Calculated properties

Crystal, Space group, Theory, Formation enthalpy [eV/atom]
AsLiRhSc, "F-43m, #216", PBEsol, -0.87
Cd3MgS2Se2, "R3m, #160", vdW-DF3-opt1, -0.82